DFT results

Compound & Symmetry & System & lab value & Method & Remark & EA [eV] \\
\hline
(112̄0)-oriented CdZn₃O₄ surface & #156 & 6.6 Å film & - & PBE+D3(BJ) & - & 4.78 \\
(100)-oriented TiSnO₄ surface & #119 & 7.6 Å film & - & DFT (r2SCAN) & - & 3.99 \\
GeS & - & sheet & - & MS2 & - & 3.30 \\
(100)-oriented GeSiO₄ surface & #65 & 12.3 Å film & - & r2SCAN+D3(BJ)-ATM & - & 4.67 \\
sapphire (Al₂O₃) & - & (0001) facet, 10.8 Å film & Al2O3 (phase not stated): electron affinity 1.35 eV & DFT (PBEsol) & - & 1.75 \\
rutile SnO2 & P42/mnm & (100) surface, 11.9 Å film & SnO2 (P42/mnm): electron affinity 4.8 eV & HSE06@PBE & - & 6.33 \\
(112̄0)-oriented Al₂PAs surface & #160 & 17.8 Å film & - & DFT (PBEsol) & - & 4.58 \\
Mg₂Ge & - & (111)-oriented film, about 11 Å thick & - & rSCAN & - & 2.68 \\
TiGeO4 & Cmmm & (010) surface, 16.3 Å film & - & DFT (PBE) & - & 6.56 \\
(112̄0)-oriented YAlInN₃ surface & #156 & 4.8 Å film & - & DFT (r2SCAN) & - & 3.43 \\
(010)-oriented Sr₃As₄ surface & #43 & 13.3 Å film & - & DFT (PBEsol) & - & 2.77 \\
(110)-oriented CsKF₂ surface & #123 & 8.8 Å film & - & HSE06@PBE & - & 0.69 \\
(101̄0)-oriented LiI surface & #186 & 15.8 Å film & LiI (Fm-3m): electron affinity 1.4 eV & TPSS & - & 1.97 \\
(010)-oriented YInB₂N₄ surface & #8 & 4.3 Å film & - & DFT (PBEsol) & - & 3.43 \\
(0001)-oriented corundum-type In₂O₃ surface & - & 9.7 Å film & In2O3 (Ia-3): electron affinity 4.45 eV & r2SCAN+D4 & - & 4.82 \\
niningerite (MgS) & - & (001) facet, 7.8 Å film & - & HSE06@PBE & - & 2.39 \\
(110)-oriented chalcopyrite CuAlS₂ surface & - & 9.4 Å film & - & hybrid DFT (HSE06) & - & 3.84 \\
(112̄0)-oriented GaAlSb₂ surface & #160 & 8.7 Å film & - & LAK & - & 3.90 \\
Si2CGe & Pmn21 & (100) surface, 10.1 Å film & - & DFT (PBEsol) & - & 4.63 \\
InGaS2 & - & sheet & - & PBEsol+D3 & doubtful & 4.32 \\
Sb2Se3 & Pnma & sheet, 1 layer & Sb2Se3 (Pnma): electron affinity 4.15 eV & DFT-LDA & - & 4.60 \\
antifluorite K2O & Fm-3m & (110) surface, 11.2 Å film & - & r2SCAN+D3(BJ)-ATM & - & 1.09 \\
MoTe₂ & - & neutral point defect V_Te in a sheet, 36-atom cell & - & DFT (r2SCAN) & doubtful & 4.11 \\
(100)-oriented α-CdSO₄ surface & - & 13.2 Å film & - & DFT (PBE) & - & 4.86 \\
(010)-oriented HfZrO₄ surface & #11 & 5.4 Å film & - & DFT (PBEsol) & - & 2.28 \\
SnSeS & Imma & (110) surface, 10.8 Å film & - & DFT (PBE) & - & 5.28 \\
GeTe & - & two-dimensional crystal & - & PBE0@PBE & - & 2.91 \\
(110)-oriented zinc-blende SiGe surface & #216 & 7.9 Å film, hydrogen-capped & - & DFT (r2SCAN) & - & 3.23 \\
CdHgSTe & R3m & (11-20) surface, 4.4 Å film & - & DFT-LDA & - & 3.83 \\
(100)-oriented CdZn₂Te₃ surface & #119 & 8.8 Å film & - & DFT (PBE) & - & 3.45 \\
(112̄0)-oriented B₂NP surface & #160 & 5.8 Å film & - & DFT-LDA & - & 4.46 \\
1T-HfSe2 & P-3m1 & sheet, 2 layers & - & DFT (PBE) & - & 5.03 \\